Q: What does r²SCAN+SOC give for the In_Ag defect in AgCu₂ (Fd3̄m, cubic) (1 out of 8)?
A: The near-Fermi-level density of states (DOS, window half-width ≈ 0.4 eV) is 0.314 states/eV per atom.

Q: What does r²SCAN-L give for a neutral Zr vacancy (site 1 of 2) in Zr2TiMo3N6 (P312) (36-atom cell, from the pure elements) (remark: doubtful: it includes the strain energy of another functional's geometry)?
A: The formation energy E_f is 2.6 eV.

Q: What does PET-OMat-S (machine-learned potential) give for La2NBi (P4/nmm)?
A: The average volume per atom is 28 Å3/atom.

Q: What does LDA give for a (001) slab of Ti₂Sn (I4/mmm, tetragonal) (film thickness 18.0 Å)?
A: The calculated bandgap is 0.0 eV.

Task: estimate the HSE result for a neutral Y vacancy in YTlSeTe (R3m) (28-atom cell).
Answer: calculated widest DOS gap near the Fermi level EF 1.600 eV and calculated E_LUMO − E_HOMO 0.000 eV

Q: What does MS-B86bl give for the P_N defect (6-fold site) in wurtsalt ZnZrN₂ (1 out of 18) (remark: doubtful: it includes the strain energy of another functional's geometry)?
A: The energy of substitution is 0.9 eV.

Task: estimate the MACE-MPA-0 (machine-learned potential) result for MnRuBi3P (Pm) (remark: not the ground state).
Answer: average volume per atom 23 Å3/atom

Task: estimate the r²SCAN+rVV10 result for Bi substituting for Hf in β-HfMo2O8 (C2/c) (1 in 4).
Answer: total spin magnetic moment of the cell 1 Bohr magnetons and highest spin magnetic moment among all atomic sites 0.152 Bohr magnetons

Q: What does BLYP give for the Ni_Fe defect in FeN₂ (iron pernitride) (Pnnm, orthorhombic) (1 out of 8) (remark: doubtful: it includes the strain energy of another functional's geometry)?
A: The energy of substitution is 0.4 eV.

Task: estimate the LDA result for a (112̄0) slab of NaZrS₂ (R3̄m, rhombohedral) (film thickness 3.6 Å) (remark: doubtful: it includes the strain energy of another functional's geometry).
Answer: γ_surf 0.9 J m⁻²

Task: estimate the r²SCAN+SOC result for δ-elemental chromium.
Answer: near-Fermi-level density of states (DOS, window half-width ≈ 0.4 eV) 0.705 states/eV per atom

Task: estimate the LDA result for the neutral Zn_In defect in Mg₅ZnIn₂ (C2/m, monoclinic) (32 atoms per supercell).
Answer: near-Fermi-level density of states (DOS, window half-width ≈ 0.4 eV) 0.388 states/eV per atom

Q: What does r²SCAN+SOC give for SrPt4B (P6/mmm)?
A: The near-Fermi-level density of states (DOS, window half-width ≈ 0.4 eV) is 0.498 states/eV per atom.

Task: estimate the HISS result for the Zn_V defect in indium orthovanadate-V (1 out of 4) (remark: doubtful).
Answer: calculated widest DOS gap near the Fermi level EF 1.306 eV

Q: What does r²SCAN+SOC give for the neutral V_Sr defect in SrAu₆Ga₂ (C2/m, monoclinic) (36-atom cell, chemical potentials of the pure elements) (remark: doubtful: it includes the strain energy of another functional's geometry)?
A: The formation energy E_f is 3.8 eV.

Task: estimate the r²SCAN result for the neutral V_Au defect in NaAuSe₂ (P2₁/c, monoclinic) (32 atoms per supercell).
Answer: average outward relaxation of the first-neighbor shell around the defect -0.395 Å and maximum host-atom displacement 0.903 Å